Calculated properties

1. HfLaRh2 (space group P4/mmm, tetragonal), neutral Hf-site vacancy (V(Hf)), 32 atoms per supercell, pure elements as reference: r2SCAN+D3(BJ)-ATM defect formation energy 3.77 eV
2. La9In3C2 (space group P-3m1), neutral C vacancy, 28-atom cell, from the pure elements: HSE (remark: doubtful: it includes the strain energy of another functional's geometry) defect formation energy 1.07 eV